{"formula": "solid Rh(cod)(C5H5)", "case": "molecular crystal, space group P21/c, 4 formula units per primitive cell, hypothetical packing copied from the Co analogue", "xc": "rev-vdW-DF2", "mean Rh-C bond length [Å]": 2.196, "closest intermolecular C···H contact [Å]": 2.58, "shortest intermolecular hydrogen–hydrogen contact distance [Å]": 2.16, "shortest intermolecular carbon–carbon contact distance [Å]": 3.52, "closest intermolecular Rh···C contact [Å]": 4.13}